First-principles data

formula; symmetry; system; functional; remark; ²⁹Si Fermi contact term [MHz]; ²⁹Si dipolar hyperfine coupling T (A∥ = a_iso + 2T) [MHz]
4H-SiC; -; pair made of an arsenic atom occupying a silicon lattice site and a magnesium atom occupying a silicon lattice site, 4H polytype, charge 0, spin 1/2, on the quasi-cubic site of Si and the quasi-cubic site of Si, about C1 symmetry, nucleus: Si with 4 C at 1.85 to 1.89 Å, 1.85 Å from the atom with the most spin, the lower in isotropic coupling's size of 2 such; HSE; the isotropic part lacks core polarization; 29.9; 0.60
β-Si₃N₄; P6₃/m; pair made of an aluminum atom occupying a silicon lattice site and a titanium atom occupying a silicon lattice site, charge 0, spin 1/2, about C1 symmetry, nucleus: Si with 4 N at 1.73 to 1.74 Å, 3.34 Å from the atom with the most spin; r2SCAN on HSE06 geometries; the isotropic part lacks core polarization; 5.91; -0.48
h-BN; P6₃/mmc; pair made of a silicon atom occupying a boron lattice site and a hydrogen interstitial defect, at the measured lattice, charge +1, spin 1/2, about Cs symmetry, nucleus: Si with 3 N at 1.69 to 1.80 Å, part of the defect and with the most spin; r2SCAN on HSE06 geometries; "this charge is never the stable one; the isotropic part lacks core polarization"; -1014; -62.8
alpha-quartz SiO₂; P3₂21; pair made of a sulfur atom occupying an oxygen lattice site and a zirconium atom occupying a silicon lattice site, charge +1, spin 1/2, about C1 symmetry, nucleus: Si with 3 O at 1.60 Å and 1 S at 2.13 Å, 2.13 Å from the atom with the most spin; HSE; the isotropic part lacks core polarization; 26.5; 0.53
sinoite (Si₂N₂O); -; pair made of a carbon atom occupying a nitrogen lattice site and a nitrogen antisite on the oxygen site, charge +1, spin 1/2, about C1 symmetry, nucleus: Si with 1 O at 1.61 Å, 2 N at 1.72 to 1.73 Å and 1 C at 1.89 Å, 2.93 Å from the atom with the most spin; PBEsol on HSE06 geometries; the isotropic part lacks core polarization; -38.4; -5.60
c-Si; -; pair made of a substitutional gold impurity and a substitutional germanium impurity, charge 0, spin 3/2, about C3v symmetry, nucleus: Si with 4 Si at 2.34 to 2.36 Å, 3.87 Å from the atom with the most spin, mean of 6 alike; DD-PBE0 on HSE06 geometries; "the ground state is unsure; the isotropic part lacks core polarization"; -3.61; -1.30
zircon-type HfSiO₄; -; pair made of a titanium atom occupying a hafnium lattice site and an yttrium atom occupying a hafnium lattice site, charge 0, spin 1/2, about C1 symmetry, nucleus: Si with 4 O at 1.58 to 1.67 Å, 1.67 Å from the atom with the most spin; HSE; the isotropic part lacks core polarization; 18.6; -0.76
zinc-blende SiGe; F4̄3m; nickel atom occupying a silicon lattice site, an ordered alloy, charge +1, spin 1/2, about C3v symmetry, nucleus: Si with 4 Ge at 2.40 Å, 7.84 Å from the atom with the most spin, mean of 3 alike; PBEsol on HSE06 geometries; "sensitive to the k-mesh; the isotropic part lacks core polarization"; -4.40; -1.39